Comparing methods with experiment: density

### K2ZrF6 (C2/c)
| source | value | notes |
|---|---|---|
| experiment | 3.58 g/cm³ | monoclinic |
| r2SCAN+rVV10 | 3.73 g/cm³ | calculated |
| r²SCAN | 3.64 g/cm³ | calculated |
| PBEsol | 3.67 g/cm³ | calculated |
| HSE06 | 3.533 g/cm³ | calculated |
| PBE | 3.42 g/cm³ | calculated |

### NbSe2 (P63/mmc)
| source | value | notes |
|---|---|---|
| experiment | 6.28 g/cm³ | - |
| LDA | 6.91 g/cm³ | calculated |
| r²SCAN | 5.426 g/cm³ | calculated |
| PBEsol | 6.66 g/cm³ | calculated |
| vdW-DF3-opt2 | 6.52 g/cm³ | calculated |
| vdW-DF-cx | 6.63 g/cm³ | calculated |

### bcc Y (Im-3m)
| source | value | notes |
|---|---|---|
| experiment | 4.25 g/cm³ | β, bcc, high-temperature phase |
| experiment | 4.254 g/cm³ | β, bcc, high-temperature phase, actual measurement temperature unclear |
| r2SCAN+rVV10 | 4.43 g/cm³ | calculated |

### NaBaB5O9 (P21/c)
| source | value | notes |
|---|---|---|
| experiment | 3.232 g/cm³ | calculated from X-ray cell, X-ray diffraction |
| r²SCAN | 3.18 g/cm³ | calculated |

### Cs2GeCl6 (Fm-3m)
| source | value | notes |
|---|---|---|
| experiment | 3.45 g/cm³ | (NH4)2PtCl6 type, single crystal |
| LDA | 3.842 g/cm³ | calculated |
| vdW-DF-cx | 3.46 g/cm³ | calculated |
| r2SCANh | 3.32 g/cm³ | calculated |
| PBEsol | 3.446 g/cm³ | calculated |
| r²SCAN | 3.322 g/cm³ | calculated |

### U3Si2 (P4/mbm)
| source | value | notes |
|---|---|---|
| experiment | 12.2 g/cm³ | tetragonal, theoretical density |
| experiment | 12.204 g/cm³ | X-ray |
| r²SCAN | 11.69 g/cm³ | calculated |

### Sc2W3O12 (Pbcn)
| source | value | notes |
|---|---|---|
| experiment | 4.49 g/cm³ | - |
| experiment | 4440 kg/m³, or 4.44 g/cm³ | - |
| HSE06 | 4.37 g/cm³ | calculated |
| r2SCAN+rVV10 | 4.56 g/cm³ | calculated |
| r2SCANh | 4.45 g/cm³ | calculated |
| r²SCAN | 4.43 g/cm³ | calculated |

### Lu5Si3 (P63/mcm)
| source | value | notes |
|---|---|---|
| experiment | 8.884 g/cm³ | X-ray |
| r²SCAN | 8.95 g/cm³ | calculated |

### Mg3TeO6 (R-3)
| source | value | notes |
|---|---|---|
| experiment | 4.45 g/cm³ | single crystal, X-ray density, X-ray diffraction |
| experiment | 4.47 g/cm³ | rhombohedral Mg3TeO6 type, X-ray density |
| r²SCAN | 4.47 g/cm³ | calculated |
| PBE | 4.3 g/cm³ | calculated |
| PBEsol | 4.442 g/cm³ | calculated |
| HSE06 | 4.48 g/cm³ | calculated |
| HSE06+D3 | 4.61 g/cm³ | calculated |

### Pt(NH3)2Cl2 (P-1)
| source | value | notes |
|---|---|---|
| experiment | 3.74 g/cm³ | cis isomer |
| r2SCAN+rVV10 | 4.01 g/cm³ | calculated |

### H3OBr (R3m)
| source | value | notes |
|---|---|---|
| experiment | 2.497 g/cm³ | single crystal, 91 K, X-ray density, X-ray diffraction |
| r²SCAN | 2.39 g/cm³ | calculated |
| HSE06+D3 | 2.397 g/cm³ | calculated |

### La5Si4 (P41212)
| source | value | notes |
|---|---|---|
| experiment | 5.372 g/cm³ | X-ray |
| PBEsol | 5.54 g/cm³ | calculated |
| r²SCAN | 5.25 g/cm³ | calculated |